Computed values

PW91 run on Ge2Sb2Te5 (P1, triclinic), 50% unlike-species pairs, P1 ordering (remark: doubtful: it includes the strain energy of another functional's geometry) finished: ΔE relative to the Cm configuration = -3.269 meV atom⁻¹
HSE06 hybrid DFT run on Ge2BiSbTe5 (P1, triclinic), 33% unlike-species pairs, P1 ordering (remark: doubtful: it includes the strain energy of another functional's geometry) finished: ΔE relative to the Cm configuration = 5.064 meV atom⁻¹
SevenNet-l3i5 (machine-learned potential) run on Sn5Ge3O8 (P4mm, tetragonal), 33% unlike-species pairs, P4mm ordering (remark: doubtful: it includes the strain energy of another functional's geometry) finished: ΔE relative to the Cm configuration = 1.172 meV atom⁻¹
DFT-LDA run on AlGaAs2 (Pmn2_1, orthorhombic) finished: ΔE relative to the Cm configuration = -0.226 meV atom⁻¹
Stillinger-Weber (force field) run on Hg2SSe (Cm, monoclinic) finished: ΔE relative to the Cm configuration = 1.449 meV atom⁻¹
r2SCAN meta-GGA run on AlGa3As2Sb2 (P1), P1 order with 42% unlike pairs (remark: doubtful: it includes the strain energy of another functional's geometry) finished: ΔE relative to the Cm configuration = -22.34 meV atom⁻¹
AM05 run on Ga3PAs2 (Cm, monoclinic), Imm2 atomic arrangement (remark: doubtful: it includes the strain energy of another functional's geometry) finished: ΔE relative to the Cm configuration = -2.103 meV atom⁻¹
MACE-MPA-0 (machine-learned potential) run on GaAl2P3 (Cmc21), Cmc21 order with 56% unlike pairs finished: ΔE relative to the Cm configuration = 1.577 meV atom⁻¹
GGA-PBEsol run on ScInN2 (P4/mmm, tetragonal) finished: ΔE relative to the Cm configuration = 16.54 meV atom⁻¹
GGA-PBEsol run on Ga4PAs2Sb (P1), P1 order with 80% unlike pairs finished: ΔE relative to the Cm configuration = -3.420 meV atom⁻¹
PBEsol+D3(BJ) run on In2GaAlN4 (P1, triclinic), 56% unlike-species pairs, P1 ordering (remark: doubtful: it includes the strain energy of another functional's geometry) finished: ΔE relative to the Cm configuration = 0.404 meV atom⁻¹
GGA-PBEsol run on ScAlN2 (R-3m) finished: ΔE relative to the Cm configuration = -28.00 meV atom⁻¹
GGA-PBEsol run on GeSiN2O (P1, triclinic), 71% unlike-species pairs, P1 ordering finished: ΔE relative to the Cm configuration = -1.908 meV atom⁻¹
r2SCAN+rVV10 run on TaVMoO8 (P1, triclinic), 80% unlike-species pairs, P1 ordering (remark: doubtful: the cells may differ in a second way, such as a distortion that only some of them made, so their differences needn't come from the stated change) finished: ΔE relative to the Cm configuration = -1.287 meV atom⁻¹
HSE06 hybrid DFT run on SnGe2Te3 (P1), P1 order with 50% unlike pairs (remark: doubtful: it includes the strain energy of another functional's geometry) finished: ΔE relative to the Cm configuration = 1.650 meV atom⁻¹
GFN1-xTB (tight binding) run on Al2PAs (R3m, rhombohedral) finished: ΔE relative to the Cm configuration = 1.894 meV atom⁻¹